Calculated properties

Compound; Symmetry; System; Functional; Remark; Result; lab value
perovskite Sc₃AlN; -; -; r²SCAN+rVV10; -; formation energy -1.23 eV per atom; -
CuGa₅Se₈; C2; -; DFT (r2SCAN); -; "density 5.20 g/cm³; energy above competing phases 3 meV/atom; cohesive energy 3.40 eV/atom"; -
Cr2AlC MAX phase; P63/mmc; (0001) surface, no spin; DFT-LDA; -; surface energy 2.72 J/m²; -
PdSi; P213; -; DFT (r2SCAN); -; formation energy -0.30 eV per atom; PdSi (Pnma): formation enthalpy -54 kJ/mol, or -0.28 eV/atom
Ho2CF2; P-3m1; (0001) surface; r²SCAN+rVV10; -; surface energy 0.57 J/m²; -
Lu16HfZr15O56; Cm; -; DFT (r2SCAN); -; "density 6.28 g/cm³; energy above competing phases 133 meV/atom; cohesive energy 7.32 eV/atom"; -
FeIn₃Ti₂O₁₀; P2₁; -; r²SCAN+U; -; "shear modulus 92 GPa; Young's modulus 238 GPa"; -
Y₅Pd₂Te₂; Cmcm; -; DFT (r2SCAN); -; "mean surface energy of the equilibrium shape 0.74 J/m²; share of the equilibrium shape on its main form of face 36 %; flatness of the equilibrium shape 1.374; elongation of the equilibrium shape 1.22; sphericity of the equilibrium shape 0.87; formation energy of a 5 nm particle -0.914 eV per atom"; -
Ca2ZrO4; Pbam; -; G0W0 from r²SCAN (with r²SCAN's spin-orbit coupling added); -; "computed least direct gap by G0W0 with spin-orbit coupling 6.23 eV; computed excess of the least direct gap over the band gap by G0W0 with spin-orbit coupling 0.00 eV"; -
Ca₂Al₃Si; P6/mmm; (20-21) slab, slab: large; RPBE; -; adsorption energy of O by RPBE -2.12 eV; -
Sc₃ZnGa₂; P-3m1; -; DFT (r2SCAN); -; bulk modulus 85 GPa; -
Ga3O3N; Imm2; (110) surface; DFT (r2SCAN); may be polar; surface energy 1.91 J/m²; -
Zr8C5; R-3m; (01-12) surface; RPBE; -; adsorption energy of CO by RPBE -3.458 eV; -
Mn₆Fe₇; R-3m; -; DFT (r2SCAN); -; formation energy 0.04 eV per atom; -
CoGe2; Cmce; -; DFT (PBEsol); -; "density 8.07 g/cm³; energy above competing phases -8 meV/atom; states at Fermi level 0.37 per eV per atom"; CoGe2 (face-centered orthorhombic): density 7.5 g/cm³
Nb3C; Pmmn; -; DFT (r2SCAN); -; volume 15.3 Å³ per atom; -
VFe₆Ge; P4/mmm; -; DFT (r2SCAN); 40% if the elements aren't told apart; share of the equilibrium shape on its main form of face 21 %; -
Ag₂Te₂S; C2/m; -; r²SCAN+rVV10; -; formation energy 0.01 eV per atom; -
InCl₃; C2/m; -; HSE06+D3; -; "bulk modulus in HSE06 17 GPa; shear modulus in HSE06 9 GPa; Young's modulus in HSE06 23 GPa"; -
FeCo₂B; Pnma; Mg at infinite dilution; DFT (r2SCAN); -; "heat of solution of Mg 0.20 eV; heat of solution of Mg at saturation 0.28 eV; change of volume by one atom of Mg 3.2 Å³"; -
CdZn₇In₈P₈S₈; P1; -; hybrid DFT (HSE06); -; computed band gap 1.67 eV; -
NaGaO2; Pbca; -; hybrid DFT (HSE06); -; computed least direct gap 4.60 eV; -
Sr2InOsO6; P21/c; -; DFT (r2SCAN); -; "shear modulus 70 GPa; Young's modulus 184 GPa"; -
Co₂O(PO₄); I4₁/amd; (001) slab; DFT (r2SCAN); -; surface energy 0.75 J/m²; -